DFT results

When Ba3ZrHf2O9 (P4/mmm) (P = 3 GPa) is calculated with optB88-vdW (remark: doubtful), the hole conductivity effective mass (directional harmonic mean) is 1.147 m0.
We ran PET-MAD-S 1.6 (machine-learned potential) on In2AlSe4 (I-4) and found that its volume per atom is 29.2 Å3/atom.
We ran DFT-LDA on Cr5Fe (Cmmm) and found that its magnetic moment is 0.35 μB/atom.
When Fe3CoSi4 (R3) (+3.6% biaxial strain parallel to (0001)) is calculated with GGA-PBEsol, the volume per atom is 11.2 Å3/atom.
We ran PET-OMat-S (machine-learned potential) on La3Cu (Cmcm) and found that its heat of formation is -0.09 eV atom⁻¹.
When hexagonal boron nitride is calculated with r2SCAN+rVV10, the lattice parameter along the a axis is 2.501 Å, the lattice parameter c is 6.531 Å, the crystallographic density Dx is 2.329 g cm⁻³, the ⟨dNN⟩ is 1.444 Å, the minimum first-shell coordination distance d_min of B is 1.444 Å and the largest B–ligand distance in the first coordination shell is 1.444 Å. In the lab, it shows a = 2.51, c = 6.69 Å (hexagonal, graphite-like (B12)) and a density of 2.27 g/cm³ (hexagonal, ceramic, sintered).
We ran r²SCAN on Li2TaBiSe6 (R-3) (remark: doubtful) and found that its D(E) averaged from about 0.2 eV below to about 0.2 eV above EF is 0.696 states/eV per atom.
When Nb6FeBi2 (P-62m) is calculated with MACE-MPA-0 (machine-learned potential) (remark: without LO-TO splitting), the top zone-centre optical mode is 195 1/cm.